Hf3Cu2Al7 [C2/m]
functional: r2SCAN+rVV10
average DOS within approximately ±0.4 eV of the Fermi level: 0.329 states/eV per atom

InAl3P3As [Cm], (010) surface, 4.0 Å film
functional: HSE06
nearest-neighbor distance averaged over all atoms: 2.332 Å
film thickness measured between the outermost atomic centers: 2.462 Å
minimum nearest-neighbour distance: 2.284 Å

SrMg2O3(100) slab [Immm], 5.0 Å film
functional: PBEsol
E_vac − E_VBM: 4.06 eV

Sc5BiSe4 [Immm], neutral scandium monovacancy (site 2 of 3), 30-atom cell, from the pure elements
functional: PBEsol
ΔEf: 1.00 eV

CrPd2Au6(100) slab [C2/m], 11.5 Å film
functional: HSE06
remark: not the ground state
total magnetic moment per atom: 0.49 Bohr magnetons per atom

In2GaTe3(110) slab [I4/mmm], 6.1 Å film
functional: r²SCAN
nearest-neighbor distance averaged over all atoms: 2.938 Å
film thickness measured between the outermost atomic centers: 3.438 Å
minimum nearest-neighbour distance: 2.830 Å

Ti3SnC(100) slab [P4/mbm], 5.9 Å film
functional: r2SCAN+SOC
average DOS within approximately ±0.2 eV of the Fermi level: 1.192 states/eV per atom

Hf2SnGeO8 [Cmm2], neutral tin on the germanium site, 48-atom cell
functional: r²SCAN
calculated largest gap near EF: 3.384 eV
calculated energy gap between occupied and unoccupied states: 3.384 eV

Ag5Cu2 [R-3m], indium at the silver position (site 1 of 3), 1 in 20
functional: r²SCAN
lattice parameter along the a axis: 2.844 Å
c-axis length: 47.67 Å
average distance from the impurity site to the 12 nearest atoms: 2.907 Å
ΔV/V (per-atom volumes): 0.974 %

MgCd2S3 [P3m1], Ga substituting for Cd (site 4 of 4), 1 in 12
functional: HSE06
calculated largest gap near EF: 2.081 eV
calculated energy gap between occupied and unoccupied states: 0.000 eV

Y5Pd4In [P4/mmm], Sr substituting for Y (14-fold site), 1 in 20
functional: HSE06
average DOS within approximately ±0.4 eV of the Fermi level: 0.500 states/eV per atom

nickel disulfide(100) slab [Pnnm], 13.6 Å film
functional: PBEsol
average DOS within approximately ±0.2 eV of the Fermi level: 0.730 states/eV per atom

RbCl3 [R-3m], selenium at the chlorine position (4-fold site), 1 in 24
functional: r²SCAN
net spin magnetization integrated over the cell: 1 Bohr magnetons
max. atomic spin moment ms: 0.366 Bohr magnetons

W7Ag(010) slab [Cmmm], 11.1 Å film
functional: vdW-DF3-opt1
average DOS within approximately ±0.2 eV of the Fermi level: 0.734 states/eV per atom

IrRh2NiAl4 [Amm2]
functional: SOGGA
average DOS within approximately ±0.4 eV of the Fermi level: 0.423 states/eV per atom

TaVB4(11-20) slab [P6/mmm], 4.6 Å film
functional: HSE12s
calculated E_gap: 0.00 eV